Computed values

GGA-PBEsol gives rhombohedral Ni3S2 [R32, #155] a cell length a of 5.637 Å, a unit-cell edge length c of 7.002 Å, a theoretical density of 6.209 g/cm3, a mean nearest-neighbour distance of 2.217 Å and an average distance between S and its 6 nearest neighbours of 2.234 Å. Experimentally, it has a = 5.746, c = 7.134 Å (heazelwoodite, rhombohedral) and a density of 5.82 g/cm³ (heazlewoodite, directly measured, natural mineral).

rev-vdW-DF2 predicts that a 2D slab of CdBr2 (parallel bilayer, Br-on-Cd stacking) has an electron affinity (EA) of 4.4 eV.

PBE+D4 gives a sheet of InSe (two layers, turned 180°, Se over In) an electron affinity (EA) of 4.6 eV.

rev-vdW-DF2 predicts that a 2D slab of VTe2 (bilayer, parallel stacking, Te above a hollow site) has a work function φ of 5.2 eV.

MACE-MPA-0 (machine-learned potential) predicts that Co2Ir2NiCu3 [P2] (1 + 1 superlattice) has a volume of 12 Å^3/atom.

PBE+D3(BJ) gives a 2D slab of ZrS2 an electron affinity (EA) of 5.3 eV.

r2SCAN+D3(BJ) predicts that monoclinic TaNbW2S4Se4 [Pm, #6] (2/2 SL) has a density of states within about 0.4 eV of the Fermi energy of 0.400 states/eV per atom.

SevenNet-0 (machine-learned potential) predicts that monoclinic Sc2AlGaN4 [Cm, #8] (1/1 SL) has a bulk modulus B0 of 214 GPa.